Calculated properties

Ti$_{3}$Ru (#225)
functional: DFT-PBEsol
magnetic moment: 0.27 μ_B/atom

Pt$_{4}$Ni$_{4}$Ga(1 1 0) slab (#139), 11.1 Å thick
functional: DFT (LDA)
magnetic moment: 0.16 μ_B/atom

CrP$_{4}$(0 0 1) slab (#15), 7.9 Å thick
functional: DFT-r2SCAN
remark: doubtful
magnetic moment: 0.26 μ_B/atom

Mn$_{2}$Ge, (10$\bar{1}$0)-oriented slab, roughly 14 angstroms thick
functional: HSEsol
magnetic moment: 2.35 μ_B/atom